| Formula | Space group | System | Functional | Peak relaxation-time-normalized power factor at 300 K with S at least 100 μV K⁻¹ in absolute value [×10¹⁰ W/(m K² s)] |
|---|---|---|---|---|
| Sb2Se3 | C2/m | conduction electrons | HSE06 + spin-orbit coupling | 14 |